Computed values

DFT (r2SCAN) run on amorphous InGaZnO4, O atom (bonded to 2 In, 1 Ga and 1 Zn; to 1 In, 1 Ga and 1 Zn without the defect; 2.78 Å from the defect) at an O vacancy holding two H (charge 0; as two H on metals; the missing O was bonded to 3 In and 1 Zn; nearest metals In at 2.1 Å, In at 2.3 Å, Zn at 2.3 Å, In at 2.4 Å and Zn at 2.9 Å) (remark: such values missed their lab check; a learned potential made the glass; includes a lasting rearrangement of the glass) finished: C_Q (e²qQ/h) of ¹⁷O = -2.01 MHz, quadrupole asymmetry parameter η = 0.87